Simulation summary

According to B3LYP-D4/C-PCM, the second transition state in the aqueous cleavage of the Si-Si bond of SiH2-SiH2 in the ring SiH2(SiH2)3 (a cluster model of amorphous silicon) by water (3 further explicit waters, in pure water, direct path with no adduct; at this point: 2 H transfers) has a silicon–silicon separation along the bond to the leaving group of 4.933 angstrom and an imaginary frequency (absolute value) of 515 cm-1.
At the B3LYP-D4/C-PCM level, the second transition state in the aqueous cleavage of the Si-Si bond of Si(OH)F2-SiH3 (a cluster model of silicon) by HF (3 further explicit waters, etchant at 1 mol/L, associative path; at this point: Si-Si breaks) shows a silicon–silicon separation along the bond to the leaving group of 3.187 angstrom and an imaginary frequency (absolute value) of 176 cm-1.